Calculations on Ta2NbCo2Mo4 (C2/m) with MACE-MPA-0 (machine-learned potential) yield a Hill-averaged shear modulus G_H of 78.72 GPa, a Hill-averaged Young's modulus of 210.5 GPa, a frequency of the highest optical mode at Γ in the computed cell of 229.3 1/cm, a ν (Hill average) of 0.337, a longitudinal acoustic velocity (polycrystalline average) of 5.297 km/s and a transverse wave speed c_T in a polycrystalline solid of 2.625 km/s.

With MACE-MPA-0 (machine-learned potential), we obtain for Sr2La2O5 (Cmce) a Hill-averaged shear modulus G_H of 45.24 GPa, a Hill-averaged Young's modulus of 117.9 GPa, a ν (Hill average) of 0.303, a longitudinal acoustic velocity (polycrystalline average) of 5.132 km/s, a transverse wave speed c_T in a polycrystalline solid of 2.728 km/s and a Debye temperature from elastic constants of 358.8 K.

Calculations on InAl2GaP3Sb (Pm) with MACE-MPA-0+D3(BJ) (machine-learned potential) yield a Hill-averaged shear modulus G_H of 32.43 GPa, a Hill-averaged Young's modulus of 85.34 GPa, a frequency of the highest optical mode at Γ in the computed cell of 435.2 1/cm, a ΔE_mix vs. Pm InGa3P3Sb and Pm InAl3P3Sb of -1.217 meV/atom, a ν (Hill average) of 0.316 and a H_V (empirical estimate) of 4.897 GPa.

Calculations on MgCd2ZnS3Te (Pm) with PET-MAD-S 1.6 (machine-learned potential) yield a Hill-averaged shear modulus G_H of 17.65 GPa, a Hill-averaged Young's modulus of 47.85 GPa, a frequency of the highest optical mode at Γ in the computed cell of 325.5 1/cm, a ΔE_mix vs. Pm Cd3ZnS3Te and Pm Mg3ZnS3Te of 5.464 meV/atom, a ν (Hill average) of 0.356 and a longitudinal acoustic velocity (polycrystalline average) of 4.233 km/s.

With SevenNet-0 (machine-learned potential), we obtain for Ti2AlO5 (Cmcm) a Hill-averaged shear modulus G_H of 59.44 GPa, a Hill-averaged Young's modulus of 160.4 GPa, a ν (Hill average) of 0.349, a longitudinal acoustic velocity (polycrystalline average) of 8.247 km/s, a transverse wave speed c_T in a polycrystalline solid of 3.968 km/s and a Debye temperature from elastic constants of 594.6 K.

Calculations on Zr2ZnN (R-3m) with PET-OMat-S (machine-learned potential) yield a Hill-averaged shear modulus G_H of 71.36 GPa, a Hill-averaged Young's modulus of 178.0 GPa, a single-crystal elastic constant C11 of 249.3 GPa, a single-crystal elastic constant C12 of 70.11 GPa, a single-crystal elastic constant C13 of 67.37 GPa and a single-crystal elastic constant C33 of 166.3 GPa.

With PET-OMat-S (machine-learned potential), we obtain for ZrTi2V2N5 (I4/mmm) a Hill-averaged shear modulus G_H of 138.6 GPa, a Hill-averaged Young's modulus of 349.4 GPa, a single-crystal elastic constant C11 of 435.0 GPa, a single-crystal elastic constant C12 of 192.5 GPa, a single-crystal elastic constant C13 of 116.0 GPa and a single-crystal elastic constant C33 of 469.8 GPa.

Calculations on Ga3AlP3Sb (R3m) with PBEsol yield a Hill-averaged shear modulus G_H of 39.27 GPa, a Hill-averaged Young's modulus of 99.68 GPa, a single-crystal elastic constant C11 of 126.3 GPa, a single-crystal elastic constant C12 of 48.41 GPa, a single-crystal elastic constant C13 of 37.44 GPa and a single-crystal elastic constant C33 of 148.9 GPa.

With PET-OMat-S (machine-learned potential), we obtain for ZrNbMo2Cr4C4 (I4mm) a Hill-averaged shear modulus G_H of 134.6 GPa, a Hill-averaged Young's modulus of 339.9 GPa, a frequency of the highest optical mode at Γ in the computed cell of 693.1 1/cm, a ΔE_mix vs. P4mm NbMoCr2C2 and P4mm ZrMoCr2C2 of 0.762 meV/atom, a ν (Hill average) of 0.262 and a longitudinal acoustic velocity (polycrystalline average) of 7.452 km/s.

Calculations on Ru4RhAl5 (P4/mmm) with PET-OMAD-S (machine-learned potential) yield a Hill-averaged shear modulus G_H of 102.4 GPa, a Hill-averaged Young's modulus of 262.7 GPa, a single-crystal elastic constant C11 of 309.2 GPa, a single-crystal elastic constant C12 of 147.7 GPa, a single-crystal elastic constant C13 of 147.2 GPa and a single-crystal elastic constant C33 of 309.8 GPa.

Calculations on Pb2Sn2SeTe3 (C2/m) with PBEsol yield a Hill-averaged shear modulus G_H of 27.89 GPa, a Hill-averaged Young's modulus of 69.89 GPa, a ν (Hill average) of 0.253, a longitudinal acoustic velocity (polycrystalline average) of 3.360 km/s, a transverse wave speed c_T in a polycrystalline solid of 1.932 km/s and a Debye temperature from elastic constants of 203.5 K.

With MACE-MPA-0+D3(BJ) (machine-learned potential), we obtain for Sb2SSeTe (C2/m) a Hill-averaged shear modulus G_H of 13.44 GPa, a Hill-averaged Young's modulus of 34.75 GPa and a ν (Hill average) of 0.293.